Computed values

Q: What does OFR2 give for Sn at the In position in Ag$_{5}$In (space group R3m) (substituted fraction x = 1/4) (remark: doubtful)?
A: The DOS within ~0.4 eV of E$_{F}$ is 0.258 states/eV per atom.

Q: What does LDA give for Zn substituting for Cu (next to 8 Cu and 4 Rh) in Rh2Cu5 (space group P-1) (1 in 20)?
A: The DOS within ~0.4 eV of E$_{F}$ is 0.932 states/eV per atom.

Q: What does r²SCAN give for a neutral vacant Y site in CFe$_{2}$Si$_{2}$Y$_{2}$ (space group C2/m) (supercell of 28 atoms)?
A: The DOS within ~0.4 eV of E$_{F}$ is 0.459 states/eV per atom.

Q: What does r²SCAN give for a neutral Sb-on-As antisite in ordered ScAs$_{0.25}$Sb$_{0.75}$ (space group Cmmm) (supercell of 32 atoms)?
A: The DOS within ~0.4 eV of E$_{F}$ is 0.165 states/eV per atom.

Task: estimate the PBEsol result for a neutral vacant Lu site in B$_{2}$Ir$_{3}$Lu (space group P6/mmm) (supercell of 36 atoms).
Answer: DOS within ~0.4 eV of E$_{F}$ 0.356 states/eV per atom

Q: What does PBEsol give for BaCuGe$_{3}$ (space group Fmm2)?
A: The DOS within ~0.4 eV of E$_{F}$ is 0.246 states/eV per atom, the arithmetic mean of the Voigt and Reuss shear moduli is 43.40 GPa, the Hill-averaged Young's modulus is 107.9 GPa, the ν$_{VRH}$ is 0.243, the longitudinal sound velocity v$_{l}$ (polycrystalline) is 4.342 km/s and the transverse elastic wave velocity in the polycrystal is 2.528 km/s.

Q: What does PBEsol give for Sn at the Mg position in Mg$_{3}$Zr$_{4}$ (space group P6$_{3}$/m) (substituted fraction x = 1/12)?
A: The DOS within ~0.4 eV of E$_{F}$ is 0.846 states/eV per atom.

Q: What does HSE06 give for CFe$_{3}$Sn (space group Pm$\bar{3}$m)?
A: The DOS within ~0.4 eV of E$_{F}$ is 0.144 states/eV per atom.

Task: estimate the r²SCAN result for a neutral O vacancy (site 1 of 3) in Sc5CO5 (space group C2/m) (33-atom cell).
Answer: DOS within ~0.4 eV of E$_{F}$ 0.241 states/eV per atom

Task: estimate the HSE06 result for Au at the Rh position in ordered RhGa$_{0.25}$Al$_{0.75}$ (space group P4/mmm) (substituted fraction x = 1/16).
Answer: DOS within ~0.4 eV of E$_{F}$ 0.304 states/eV per atom

Q: What does r²SCAN give for a neutral vacant Se site in ScSe (scandium monoselenide) (space group P6$_{3}$/mmc) (supercell of 36 atoms)?
A: The DOS within ~0.4 eV of E$_{F}$ is 0.663 states/eV per atom.

Q: What does r²SCAN+rVV10 give for YCu4Ga8 (space group C2/m)?
A: The DOS within ~0.4 eV of E$_{F}$ is 0.260 states/eV per atom.